Simulation summary

At the rev-vdW-DF2 level, atomic H adsorbed on Si-terminated MnP-type RhSi(011) (axes b < a < c) precovered with 12.6 Si per nm² (1.58 nm² cell) (remark: the search may have missed a lower arrangement of the layer) shows a net adsorbate charge (Bader partitioning of the electron density) of -0.61 e, an adsorption-induced work function change of -0.04 eV and a highest harmonic vibrational frequency of the adsorbate of 2019 1/cm. According to harmonic transition-state theory on RPBE//rev-vdW-DF2, MoOCl4(ads) → MoOCl3(ads) + Cl(ads) on Mo3Si(110) (Si termination, I precoverage 5.2 nm⁻²) (1.35 nm² cell) (remark: only an estimate, as no saddle converged; may be too fast, as any rise to the separated fragments isn't counted) has a log10(k_f/s⁻¹) at 200 °C of 9.0, a log10(k_f/s⁻¹) at 300 °C of 9.6 and a log10(k_f/s⁻¹) at 400 °C of 10.1. At the r2SCAN level, a P–vacancy defect pair (P(N)–V(N)) in alpha-GaN (net spin 0 μB at charge +1 and 1 μB at charge 0, in a metastable form at charge +1) (remark: such values missed their lab check) shows an E(q = +1, R_eq of q = 0) − E(q = +1, R_eq of q = +1) of 0.71 eV, a Huang–Rhys factor on the q = +1 potential energy surface, starting from the q = 0 structure of 26, an accepting-mode phonon energy ħΩ for charge state +1, along the +1/0 configuration coordinate of 23 meV, an E(q = 0, R_eq of q = +1) − E(q = 0, R_eq of q = 0) of 0.66 eV, a Huang–Rhys factor on the q = 0 potential energy surface, starting from the q = +1 structure of 23 and an accepting-mode phonon energy ħΩ for charge state 0, along the +1/0 configuration coordinate of 24 meV. At the PBE0-D3(BJ)//ωB97X-D3(BJ) level, the bimolecular gas-phase insertion step SiF2 + Ta(CH3)3Cl2 → Ta(SiF2CH3)(CH3)2Cl2 (remark: the same calculation in ωB97M-V missed its lab check on transition metals' reaction enthalpies) shows a H(products) − H(reactants) at 298 K of -160.0 kJ mol⁻¹. According to r2SCAN, an O atom (bonded to 2 In, 1 Ga and 1 Zn; 3.47 Å from the defect) at interstitial H (charge -1; as H on metal; nearest metals Zn at 1.6 Å, Zn at 1.7 Å, Zn at 2.8 Å, Zn at 2.8 Å and Ga at 3.0 Å) in amorphous indium gallium zinc oxide with an atomic ratio of In:Ga:Zn = 2:1:3 (remark: such values missed their lab check; a learned potential made the glass; usually not the lowest form at this charge; the sign means little, as η is near 1) has a ¹⁷O quadrupolar coupling constant C_Q of -1.31 MHz and an asymmetry parameter of the nuclear quadrupole interaction of 0.90. According to detailed balance with unit sticking on r2SCAN+rVV10//rev-vdW-DF2, CH3I adsorbed on Si-terminated ZrSi2(021) (axes c < a < b) (remark: the same calculation in rev-vdW-DF2 missed its lab check on binding energies) has a log₁₀ of the desorption rate coefficient in s⁻¹ at 200 °C of 8.0, a log₁₀ of the desorption rate coefficient in s⁻¹ at 300 °C of 9.2 and a log₁₀ of the desorption rate coefficient in s⁻¹ at 400 °C of 10.0. At the harmonic transition-state theory on r2SCAN+rVV10//rev-vdW-DF2 level, the elementary step Al(CH3CH(CH2)CH3)F2* → F* + Al(CH3CH(CH2)CH3)F* on the Al termination of Ni2Al3(10-11) (remark: the same calculation in rev-vdW-DF2 missed its lab check on barriers) shows a log10(k_f/s⁻¹) at 200 °C of 5.5, a log10(k_f/s⁻¹) at 300 °C of 6.9, a log10(k_f/s⁻¹) at 400 °C of 7.9, a lg(k_rev/s⁻¹) at 300 °C, site-normalised, unit coverages of 9.4 and a log10 of the reactive sticking coefficient at 300 °C of 0.0. According to rev-vdW-DF2, NH2NH* on dmpd-precovered Ru(0001) (1.3 dmpd/nm²) (1.59 nm² cell, dmpd: 2,4-dimethylpentadienyl) (remark: this method missed its lab check on clean surfaces; the clean surface's cell may differ in width) has a shift in adsorption energy vs. the clean surface (positive if weaker) of 0.30 eV. According to PBE0-D3(BJ) on r2SCAN+rVV10 geometries, the reaction Ga-O + HBr → Ga-Br + H-O of one molecule with one Ga-O bond in amorphous-phase Ga2O3 (at one 2.01 Å bond picked as typical, with the attacked Ga bonded to 6 O, and the leaving O to 3 Ga at angles of 107° and 131° to the bond) (remark: the same calculation in r2SCAN+rVV10 missed its lab check on reaction energies; a learned potential made the glass; other bonds change too; the search is unsure in glasses with a metal; the molecule falls apart with no barrier) has a ΔE_rxn (vs. free molecule + empty glass, negative = favourable) of 1.00 eV. According to harmonic transition-state theory on RPBE//rev-vdW-DF2, the reaction AlH(dmap)* → Al(dmap)* + H* on Al/Cu-terminated η2-CuAl(001) (axes b < c < a) (dmap: 1-dimethylamino-2-propoxide) has a log10(k_f/s⁻¹) at 200 °C of 6.7, a log10(k_f/s⁻¹) at 300 °C of 7.9, a log10(k_f/s⁻¹) at 400 °C of 8.7 and a lg(k_rev/s⁻¹) at 300 °C, site-normalised, unit coverages of 9.2. At the PBEsol level, the band of the Mo-Cl stretch of Cl bonded to Mo (one mode per cell) at the reacting site after the step MoO2Cl2 → MoO2Cl* + Cl* on bare Ni(111) surface (0.8 nm² cell) (remark: not checked against measurements; the product may have lower forms) shows an IR intensity per cell with the field normal to the surface of 29 km/mol. At the HSE06 on r2SCAN geometries level, an In atom (bonded to 5 O; to 4 O without the defect; 3.52 Å from the defect) at an O vacancy holding one H (charge -1; as H on metal; the missing O was bonded to 3 Ga; nearest metals Ga at 1.7 Å, Ga at 2.0 Å, Ga at 2.2 Å, Ga at 3.0 Å and Zn at 3.3 Å) in amorphous InGaZnO4 (cooled at 3 K/ps) (remark: such values missed their lab check, which had only other elements; a learned potential made the glass; metals trap two of the electrons, and in HSE06 such forms are almost never as stable as charge +1) shows a C_Q(¹¹⁵In) of -162 MHz. At the r2SCAN+rVV10 level, a tetragonal PbZr0.5Ti0.5O3(001) film (space group P4mm) between two short-circuited LaO-terminated LaNiO3(001) electrodes (17 cation planes thick, ending in (Zr,Ti)O2, ordered alloy, cubic perovskite LaNiO3 strained to fit the film, abrupt single-domain model) (remark: not checked against measurements; the electrode is strained by up to 5.1%; sensitive to spin; carriers spilled into the film in r2SCAN+rVV10, so barriers and fields reflect a pinned band edge, not the interface) shows an E_⊥ in the film (normal to the film plane, negative if opposing P) of -5.7 MV/cm. At the rev-vdW-DF2 level, an ordered monolayer of the alcohol C10H5F17O (R-OH → RO* + ½ H2, R = 1H,1H,2H,2H-perfluorodecyl) on clean RuAl(110) surface (remark: this kind of calculation missed its lab check; r2SCAN+rVV10's magnetism here may be an artefact) shows a surface coverage that minimizes the energy per molecule (out of 2.28, 2.66 and 3.19) of 3.19 molecules/nm². According to optB86b-vdW on r2SCAN geometries, K diffusion via vacancies in hexagonal Ti2AlC (P6_3/mmc) (on Al's site, paired with a vacancy of Al) (remark: not checked against measurements; a structure wasn't relaxed in its final electronic state; activation energies built on it missed their lab check) has a migration barrier within the (001) plane of 0.73 eV and a highest transition-state energy among the impurity hops, referenced to the ground-state impurity–vacancy complex of 0.22 eV. According to PBEsol on HSE06 geometries, Al on Mg's site next to a vacancy of Mg in MgO (Fm-3m) (charge 0, spin 1/2, about Cs symmetry, nucleus: O with 5 Mg at 2.00 to 2.07 Å, 3.05 Å from the atom with the most spin, mean of 2 alike) (remark: HSE06, which gave the structure, may spread the hole too far; its structure isn't quite that of the measured centre) has a ¹⁷O isotropic hyperfine coupling constant of -2.87 MHz, a uniaxial hyperfine constant b of the oxygen-17 nucleus (A∥ = a + 2b) of -10.8 MHz, a nuclear quadrupole coupling constant of ¹⁷O of 0.88 MHz and a site spin magnetisation (Voronoi-cell integration) of 0.071 electrons. At the PBEsol level, Pca2₁ HfO2 with 6.25% Y on cation sites, compensated by vacancies on 1.56% of O sites ((111) film at -3% biaxial strain, one quasi-random Hf30Y2O63 cell, lowest unconstrained path found for polarization reversal in 32 formula units) (remark: not checked against measurements; the path passes a structure below both polar states; the saddle is unconfirmed) shows an energy barrier to polarisation reversal, ΔE_b of 22.8 meV per formula unit. According to DD-r2SCAN, a Ga–Zr defect pair (Ga(Si)–Zr(Si)) in low quartz (SiO2) (net spin 2 μB at charge +1 and 1 μB at charge 0, in a metastable form at charge +1) (remark: the same atoms are lower as another defect) has an E(+/0) - E_VBM of 1.82 eV and an E_CBM - E(+/0) of 8.76 eV. At the RPBE at r2SCAN's lattice level, a Ga–N defect pair (Ga(Hf)–N(O)) in HfZrO4 (Pc) (polar orthorhombic phase, Hf and Zr in alternate (001) planes, charge +3, at a 3-fold site of O, C1 symmetry) (remark: further local modes may be missing) shows a defect bond length d_N-O (shortest) of 1.322 Å. According to PBEsol, layered hexagonal (held flat) GaN with Be on 12.5% of the cation sites and Hf on 12.5% of the cation sites (stress-free, one quasi-random Ga36Be6Hf6N48 cell) (remark: not checked against measurements) has a lattice parameter a of 3.311 Å and a cell parameter c of 4.724 Å. According to RPBE on rescaled rev-vdW-DF2 geometries, substitutional S replacing one Si atom at a depth of 0.3 Å beneath the Si-terminated C49-TiSi2(021) surface (axes a < c < b, S relaxes off the site) (remark: the same calculation in rev-vdW-DF2 missed its lab check on pure metals; the real surface would probably be partly covered by its own adatoms) has an E_f(S_Si) referenced to H2S(g) − H2(g) and solid Si of -1.21 eV and a solute segregation energy (zero at the corresponding site 5.1 Å deep, negative where this site is more stable) of -2.21 eV. At the r2SCAN+rVV10 level, the band of the rock of NH2 bonded to Si (2 modes per cell) at the reacting site before the step N-H* + SiMe3Cl → N-SiMe2Cl* + CH4 on β-Si3N4(0001) with NH2 and NH coverages of 6.0 and 6.0 nm⁻² (1.5 nm² cell) (remark: not checked against measurements; less sure, as it couples to atoms that were held) shows an IR intensity per cell with the field normal to the surface of 6.1 km/mol. At the PBE0-D3(BJ)//ωB97X-D3(BJ) level, the association complex formed by Co(CH2CHCH2)(CO)3 and AlH(CH3)2 in the gas phase before they exchange ligands to yield CoH(CO)3 and Al(CH2CHCH2)(CH3)2 (singlet) (remark: not checked against measurements) shows a ΔH(298 K) relative to separated reactants of -32.7 kJ mol⁻¹. At the HSE06 on r2SCAN geometries level, an H atom (neighbours Ga at 1.74 Å (which has 3 O), Ga at 1.74 Å (3 O); nearest O at 2.64 and 2.65 Å) at an O vacancy holding one H (charge +1; as H on metal; the missing O was bonded to 2 Ga and 1 Zn; nearest metals Ga at 1.9 Å, Ga at 2.0 Å, Zn at 2.6 Å, Zn at 3.0 Å and Zn at 3.4 Å) in amorphous Ga-Zn oxide (Ga:Zn = 1:5) (remark: such values missed their lab check, which had only other elements; a learned potential made the glass) shows a ²H quadrupole coupling constant C_Q of 0.061 MHz and an asymmetry parameter of the nuclear quadrupole interaction of 0.45.